According to r²SCAN, trigonal CaMgZn4Al4Ge4 (space group P3m1) has a plasma energy ħω_p (r2SCAN) of 3.34 eV, an electrical resistivity of a square nanowire 8 nm wide at 300 K (r2SCAN) of 33.5 μΩ·cm, a phonon contribution to the resistivity at 77 K (Ziman formula, r2SCAN meta-GGA) of 3.83 μΩ·cm, a r2SCAN Drude scattering time τ at 300 K of 20.2 fs, a r2SCAN phonon-limited TCR at 300 K of 0.359 % per K and a maximum-to-minimum directional resistivity ratio of 91.60.

According to r²SCAN, orthorhombic NdB2C (space group Pmma) has a plasma energy ħω_p (r2SCAN) of 5.20 eV, an electrical resistivity of a square nanowire 8 nm wide at 300 K (r2SCAN) of 28.4 μΩ·cm, a phonon contribution to the resistivity at 77 K (Ziman formula, r2SCAN meta-GGA) of 1.21 μΩ·cm, a r2SCAN Drude scattering time τ at 300 K of 10.4 fs, a phonon-limited TCR at 300 K of 0.481 % per K and a resistivity ratio of the least conductive to the most conductive direction at the r2SCAN level of 1.23.

At the r²SCAN level, tetragonal LuCo2Si2 (space group P4/nmm) shows a plasma energy ħω_p (r2SCAN) of 3.77 eV, an electrical resistivity of a square nanowire 8 nm wide at 300 K (r2SCAN) of 51.1 μΩ·cm, a phonon contribution to the resistivity at 77 K (Ziman formula, r2SCAN meta-GGA) of 8.19 μΩ·cm, a r2SCAN Drude scattering time τ at 300 K of 6.6 fs, a r2SCAN phonon-limited TCR at 300 K of 0.370 % per K and a maximum-to-minimum directional resistivity ratio of 2.88.

At the the bands' velocities (r²SCAN, with PBEsol's spin-orbit correction) level, tetragonal Cu3BeTe4 (space group I-42m) (spin-orbit: if heavy) shows a plasma energy ħω_p (r2SCAN) of 3.35 eV.

At the the bands' velocities (r²SCAN, with PBEsol's spin-orbit correction) level, MgIr8Al7 (space group Pm-3m) (spin-orbit: if heavy) shows a plasma energy ħω_p (r2SCAN) of 4.44 eV.

According to the bands' velocities (r²SCAN, with PBEsol's spin-orbit correction), cubic Hf3TiRu4 (space group Im-3m) (spin-orbit: if heavy) has a plasma energy ħω_p (r2SCAN) of 4.16 eV.

At the r²SCAN level, orthorhombic ZnTi6N4 (space group Cmcm) shows a plasma energy ħω_p (r2SCAN) of 2.69 eV, an electrical resistivity of a square nanowire 8 nm wide at 300 K (r2SCAN) of 57.3 μΩ·cm, a phonon contribution to the resistivity at 77 K (Ziman formula, r2SCAN meta-GGA) of 4.19 μΩ·cm, a Drude relaxation time at 300 K of 12.0 fs, a r2SCAN phonon-limited TCR at 300 K of 0.442 % per K and a resistivity ratio of the least conductive to the most conductive direction at the r2SCAN level of 2.35.

According to r²SCAN, RbAg3Au2 (space group Cmcm) has a plasma energy ħω_p (r2SCAN) of 3.29 eV, an electrical resistivity of a square nanowire 8 nm wide at 300 K (r2SCAN) of 40.7 μΩ·cm, a phonon contribution to the resistivity at 77 K (Ziman formula, r2SCAN meta-GGA) of 4.83 μΩ·cm, a r2SCAN Drude scattering time τ at 300 K of 21.3 fs, a r2SCAN phonon-limited TCR at 300 K of 0.340 % per K and a maximum-to-minimum directional resistivity ratio of 4.61.

According to the bands' velocities (r²SCAN, with PBEsol's spin-orbit correction), YThSb2 (space group I41/amd) (spin-orbit: if heavy) has a plasma energy ħω_p (r2SCAN) of 4.12 eV.

At the r²SCAN level, Co2Sn5 (space group C2/c) shows a plasma energy ħω_p (r2SCAN) of 3.46 eV, an electrical resistivity of a square nanowire 8 nm wide at 300 K (r2SCAN) of 54.7 μΩ·cm, a phonon contribution to the resistivity at 77 K (Ziman formula, r2SCAN meta-GGA) of 9.40 μΩ·cm, a r2SCAN Drude scattering time τ at 300 K of 8.4 fs, a r2SCAN phonon-limited TCR at 300 K of 0.349 % per K and a resistivity ratio of the least conductive to the most conductive direction at the r2SCAN level of 1.66.